First-principles data

[DFT-PBEsol] ilmenite-type MnNiO₃, biaxially strained by -2.4% in the (11-20) plane: lattice constant a = 4.777 Å, lattice parameter c = 13.03 Å, ρ_calc = 6.123 g/cc, mean nearest-neighbor separation = 1.858 Å, minimum first-shell distance around Mn = 1.839 Å, maximum first-shell bond length around manganese = 1.940 Å [experimental value: unstrained MnNiO3 (ilmenite, R-3): a = 4.905 Å (298 K)]